Computed values

DFT (r2SCAN) predicts that the Mo 3d core level of Mo2O3 in R-3c (reference: molybdenum, in space group 229) has a VBM-referenced binding energy (BE) of 228.95 eV, a binding energy shift ΔE_B of 1.05 eV, a core-level shift in the initial-state approximation of 0.14 eV and a final-state part of the XPS binding energy shift of 0.91 eV.
DFT (r2SCAN) predicts that O 1s core-level photoemission in hexagonal perovskite Nb4Ba5O15 (reference: IrO2, in space group 136) has a VBM-referenced binding energy (BE) of 527.58 eV, a binding energy shift ΔE_B of -2.42 eV, a core-level shift in the initial-state approximation of -3.64 eV and a final-state part of the XPS binding energy shift of 1.21 eV.